Sc2RhZn3 (space group R-3m) by hybrid DFT (HSE06) (remark: doubtful: it includes the strain energy of another functional's geometry) => heat of formation -0.6 eV atom⁻¹
KAlS2 (space group I-4m2) by DFT-PBEsol => lowest zone-center optical phonon frequency (negative if imaginary) 109.7 cm^-1, ⟨ε∞⟩ 4.372, lattice thermal conductivity (κxx + κyy + κzz)/3 at room temperature 5.435 W/m-K, κL (⊥ c, 300 K) 6.973 W/m-K, c-axis phonon thermal conductivity κph at room temperature 2.358 W/m-K, mean κ_lat of the monoisotopic crystal at room temperature 5.507 W/m-K
hexagonal NaTaO2 (space group P6_3/mmc) by r2SCAN+D3(BJ) (remark: without LO-TO splitting) => highest optical phonon frequency at Γ 684 cm^-1
hexagonal AgNi2In (space group P6_3/mmc), with the lattice vectors of MgNi2In by DFT (LDA) (remark: doubtful: the average over energy may be far from the value at the Fermi level itself, and can even change the other way) => density of states within about 0.2 eV of the Fermi energy 0.651 states/eV per atom
HfSn2O6 (space group P-31m), +1.2% uniaxial strain along [0001] by DFT-PBEsol => elastic strain energy 0.809 meV atom⁻¹, uniaxial stress (tension positive) 1.799 GPa
BiSb3S4O4 (space group Amm2) by DFT-PBEsol (remark: doubtful: the cell and its end members may not have kept one structure) => alloy formation enthalpy from the I4/mmm parent compounds BiSO and SbSO -4.205 meV atom⁻¹
tetragonal AgMgSbO4 (space group I-4) by DFT (r2SCAN) (remark: doubtful) => directionally averaged hole effective mass (harmonic mean) 4.856 mₑ
tetragonal PbCl2F (space group I4/mmm) by vdW-DF3-opt2 => directionally averaged hole effective mass (harmonic mean) 0.593 mₑ
hexagonal TiNbWN3 (space group P-6) by DFT (r2SCAN) => heat of formation -1.2 eV atom⁻¹
hexagonal FrLuTe2 (space group P6_3/mmc) by r2SCANh => V/N 39 Å3/atom
rhombohedral CdMoF6 (space group R-3) by DFT-PBEsol => magnetic moment per atom 0.2 μ_B/atom
rhombohedral InAlN2 (space group R3m), ε_biax = +0.8% in the (10-10) plane by GW (G0W0 from HSE06) => calculated VBM–CBM gap 2.2 eV; vs measured: Al0.5In0.5N (alloy, wurtzite, P63mc): optical gap = 2.56 eV (film, sputtered on sapphire, degenerate n-type 10^20-10^21 cm-3, Burstein-Moss shifted)